First-principles data

CaCo2SiP in I4mm, neutral Co-on-Si antisite, 25-atom cell; DFT-LDA; N(E) within ~0.4 eV of EF 0.698 states/eV per atom
Sn3InNi2 in P42/mcm, no. 132; r2SCAN+rVV10; atomic volume 20 Å³ per atom
ScGaAl in Pnma, (001) surface, 7.9 Å film; hybrid DFT (HSE06) (remark: doubtful: it includes the strain energy of another functional's geometry); surface formation energy 1.4 J/m2
Ga4InN2As3 in R3m, no. 160, (11-20) surface, t_film = 5.6 Å; DFT (r2SCAN) (remark: doubtful: the cell's symmetry or starting geometry may have kept it from a lower structure); theoretical band gap 0.8 eV
Al2Au2MgBa in P-3m1, no. 164, (11-20) surface, t_film = 6.7 Å; DFT (PBEsol); workfunction 3.7 eV
Y2Ni4GeAs3 in P-4m2; PBEsol+DMFT; largest paramagnetic-state d-shell local moment at long times 0.070 Bohr magnetons; max. instantaneous d moment 0.986 Bohr magnetons
Al3GaIn2P6 in Pm, no. 6, neutral In interstitial, 24-atom host supercell, chemical potentials taken from the elemental phases; DFT (PBEsol); formation energy 3.4 eV
Ga5In2Sb7 in P1, no. 1; optB86b-vdW (remark: doubtful: the k-points may have missed a band edge, or a crossing of bands); theoretical energy gap between occupied and unoccupied states 0.041 eV
Ni4Cr in I4/m, no. 87, (101) surface, t_film = 8.7 Å; DFT (r2SCAN); N(E) within ~0.2 eV of EF 1.373 states/eV per atom
Ga2FeZr6 in P-62m, no. 189, neutral Fe on the Zr site (14-fold site), 27-atom host supercell, chemical potentials taken from the elemental phases; DFT (r2SCAN) (remark: doubtful: the cells may be in different spin or electronic states, so their differences needn't come from the stated change); formation energy 0.7 eV
FeMnCr6 in P4/mmm, no. 123, Ni substitutional on Fe, 1/4 substitution; PBEsol+DMFT; largest paramagnetic-state d-shell local moment at long times 1.681 Bohr magnetons; max. instantaneous d moment 2.503 Bohr magnetons
TiNi2Si3 in I4/mmm, (101) surface, 11.0 Å film; AM05 (remark: doubtful: it includes the strain energy of another functional's geometry); surface formation energy 2.2 J/m2
α-ZrI2, 2D slab, number of layers: 2; HSE06+D3; mean nearest-neighbour distance 2.917 Å; distance between the outermost atomic planes 12.04 Å; average interlayer distance d 7.667 Å
RuTa4 in C2/m, no. 12; hybrid DFT (HSE06); theoretical band gap 0.0 eV
MgBa8 in I4/mmm, no. 139, (100) surface, t_film = 14.2 Å; DFT (PBEsol); workfunction 2.4 eV
PbBa2B6O12 in R-3, no. 148, La substitutional on Ba, 1/4 substitution; hybrid DFT (HSE06); theoretical widest band gap in the vicinity of the Fermi level 4.435 eV; theoretical energy gap between occupied and unoccupied states 0.000 eV
CrCu2Se4 in I-42m, no. 121, 2D slab, layer count 1; DFT-LDA (remark: doubtful: the gap is so narrow that the bands may be crossed or inverted); theoretical band gap 0.1 eV
LaNiIn in P31m, Pd substituting for Ni (6-fold site), 1 in 9; hybrid DFT (HSE06); N(E) within ~0.4 eV of EF 0.564 states/eV per atom
PtTeCl2 in P-1, sheet, 1 layer; rVV10; energy of cleavage 0.4 J/m2
SnZnAsSb in Cc, no. 9, (010) surface, t_film = 12.9 Å; hybrid DFT (HSE06); theoretical band gap 0.8 eV
Cu2PdHf2 in P4/mbm, no. 127, (100) surface, t_film = 13.6 Å; hybrid DFT (HSE06); workfunction 3.7 eV
ScSH in P-6m2, no. 187, (11-20) surface, t_film = 8.7 Å; DFT (r2SCAN); electron affinity 3.5 eV
SnCdCu2S3Se in Cm, no. 8, Bi substitutional on Sn, 1/4 substitution; DFT (PBEsol) (remark: doubtful); substitution energy E_sub 1.1 eV
AlSc4YN6 in P2/m, no. 10; DFT (r2SCAN); lattice parameter a 5.534 Å; b 3.188 Å; c 7.821 Å
Ag2SiAs2 in I-42d, no. 122; hybrid DFT (HSE06); electron effective mass m* 0.21 m_0
Sc2Se3 in P-3m1, no. 164; HSE06+D3; lattice parameter a 3.858 Å; c 9.643 Å; theoretical density 4.366 g cm⁻³; mean nearest-neighbour distance 2.646 Å; average interlayer distance d 9.643 Å; vs measured: Sc2Se3 (Sc2S3 type, orthorhombic, Fddd): density = 4.55 g/cm³ (298 K)
Rh3Ti2Y in P4/mmm, no. 123, (110) surface, t_film = 8.7 Å; DFT (r2SCAN); mean nearest-neighbour distance 2.619 Å; film thickness measured between the outermost atomic centers 7.478 Å; closest atom–atom distance 2.472 Å
AlIn2AsSb2 in P3m1, no. 156; PBEsol+D3; theoretical energy gap between occupied and unoccupied states 0.000 eV
NiCr2B2 in Immm, no. 71, (010) surface, t_film = 10.8 Å; HISS; workfunction 5.3 eV
Cu2AgMg in I4/mmm, no. 139, (100) surface, t_film = 3.8 Å; DFT (r2SCAN); theoretical band gap 0.0 eV
Ca4SeTe3 in Cmmm; DFT (r2SCAN); lattice parameter a 8.879 Å; b 12.54 Å; c 4.433 Å
IrFe2 in C2/m, no. 12; HISS; magnetization M 2.4 μB per atom